When RuLiO3 (No. 47) is calculated with DFT (PBEsol), the lowest optical phonon at the zone centre (negative if imaginary) is -150.9 cm⁻¹.

When HfV2C (No. 65) (with the lattice vectors of HfTi2C) is calculated with LAK, the magnetic moment is 0.19 μB/atom.

When Y4SnN2S (No. 187) is calculated with PET-MAD-S 1.6 (machine-learned potential), the formation energy is -1.74 eV/atom.

When SnGeSeTe (R3m) is calculated with DD-r²SCANH, the theoretical smallest direct gap is 0.694 eV.

When Ti6PdIn (Pm-3) is calculated with hybrid DFT (HSE06), the lowest optical phonon at the zone centre (negative if imaginary) is 125.7 cm⁻¹.

When V4SeS7 (No. 160) is calculated with rVV10, the energy of mixing from VSe2 and VS2 in the R-3m structure is -1.718 meV/atom and the Poisson's ratio (Hill average) is 0.270.

We ran optB88-vdW on Y3PtAl3Sn2 (P-62m) and found that its formation energy is -0.83 eV/atom.

When Ba2AuO2Cl (No. 166) ((11-20) plane strained biaxially by -1%) is calculated with hybrid DFT (HSE06), the theoretical smallest direct gap is 3.541 eV.

We ran DFT (LDA) on HfTeSe2S2 (No. 2) and found that its hole mass (harmonic mean over directions) is 0.144 m_e.

When Ti2WAl3 (P2/m) is calculated with AM05, the volume is 15.3 Å³/atom.

We ran EAM (force field) on Mo5WCo2 (No. 115) and found that its shear modulus (Hill average) is 99.26 GPa, its Young's modulus (Hill average) is 260.0 GPa, its highest zone-centre vibration of the computed cell is 361.5 cm⁻¹, its energy of mixing from Mo3Co and W3Co in the Pm-3n structure is -2.393 meV/atom, its Poisson's ratio (Hill average) is 0.310 and its longitudinal speed of sound in a polycrystal is 5.836 km/s.

When TiPdZn2 (No. 59) is calculated with DFT (r2SCAN), the formation energy is -0.41 eV/atom.